[N12] SnW₂S₄Se₂ in P1, Cl substitutional on S (site 4 of 4), 1-in-16 replacement (remark: doubtful: it includes the strain energy of another functional's geometry): substitutional energy = -0.10 eV
[MACE-MPA-0 (machine-learned potential)] Ga₅Ni in I4/mcm, Au substitutional on Ni, 1-in-4 replacement: substitutional energy = 0.86 eV
[PBEsol] Ir₆Zr₂B in P4/mmm, W substitutional on Zr, 1-in-8 replacement: substitutional energy = 2.79 eV
[PBEsol] Ni₃Pt₂ in I4/mmm, Ga substitutional on Pt, 1-in-10 replacement: substitutional energy = -1.31 eV
[r2SCAN] Fe₅Hf in F4̄3m, Cu substitutional on Fe (16-fold site), 1-in-20 replacement: substitutional energy = 1.06 eV
[r²SCAN+D3(BJ)] 2H-WS₂, Ru substitutional on W, 1-in-8 replacement: substitutional energy = 3.06 eV
[MACE-MPA-0 (machine-learned potential)] PtCaGe in P2₁3, Sr substitutional on Ca, 1-in-8 replacement: substitutional energy = -0.09 eV
[SOGGA] InGa2B2As5 in R3m, Si substituting for B (site 2 of 2), 1 in 8 (remark: doubtful: it includes the strain energy of another functional's geometry): substitutional energy = -0.64 eV
[PBEsol] SnRh₆Sb in Fm3̄m, As substitutional on Sn, 1-in-4 replacement: substitutional energy = 0.25 eV
[r²SCAN+rVV10] Sn₇CdO₈ in P4mm, Sb substitutional on Sn (site 1 of 7), 1-in-14 replacement: substitutional energy = 1.19 eV
[LDA] Zn₂AgMg₄Sr in R3̄m, Cd substitutional on Ag, 1-in-4 replacement (remark: doubtful: it includes the strain energy of another functional's geometry): substitutional energy = 0.31 eV
[MACE-MPA-0 (machine-learned potential)] 6R-TaSe₂, Ge substitutional on Se (site 1 of 4), 1-in-16 replacement (remark: doubtful: it includes the strain energy of another functional's geometry): substitutional energy = 2.09 eV
[MS0] Si₄CGe₃ in I4̄2m, B substitutional on C, 1-in-8 replacement (remark: doubtful: it includes the strain energy of another functional's geometry): substitutional energy = 0.11 eV
[rVV10] hexagonal GeSb₄Te₇, W substitutional on Sb (site 2 of 2), 1-in-16 replacement: substitutional energy = 2.02 eV
[mBEEF] Pd2In3 in P-3m1, Nb substituting for Pd, 1 in 12 (remark: doubtful: it includes the strain energy of another functional's geometry): substitutional energy = 2.59 eV
[LDA] SnGe₆ in P1̄, Al substitutional on Sn, 1-in-4 replacement: substitutional energy = 0.04 eV
[r²SCAN+rVV10] B2 MnNi, Al substitutional on Mn, 1-in-16 replacement (remark: doubtful: it includes the strain energy of another functional's geometry): substitutional energy = -0.56 eV
[r2SCAN] ordered Mg₀.₅Cd₀.₅In₂O₄ in C2/m, Ti substitutional on In (6-fold site), 1-in-8 replacement: substitutional energy = -3.38 eV
[HSE06] AgTi₃S₆ in P3̄1c, Br substitutional on S, 1-in-24 replacement (remark: doubtful: the cell isn't fully relaxed): substitutional energy = 0.28 eV
[WC] AlB₂ in P6/mmm, Pd substitutional on Al, 1-in-24 replacement (remark: doubtful: it includes the strain energy of another functional's geometry): substitutional energy = 0.55 eV
[LDA] CoAuCuSn3 in P-3m1, Fe substituting for Cu, 1 in 6 (remark: doubtful: it includes the strain energy of another functional's geometry): substitutional energy = 0.39 eV
[r²SCAN+rVV10] SnNiTiS₃, Bi substitutional on Sn in a sheet, 1-in-6 replacement: substitutional energy = 0.06 eV
[N12] AlCu₂Pt₂ in R3̄m, Au substitutional on Pt, 1-in-14 replacement (remark: doubtful: it includes the strain energy of another functional's geometry): substitutional energy = 0.31 eV
[LDA] PbCd3Se3Te in Pmm2, As substituting for Te, 1 in 4 (remark: doubtful: it includes the strain energy of another functional's geometry): substitutional energy = 1.28 eV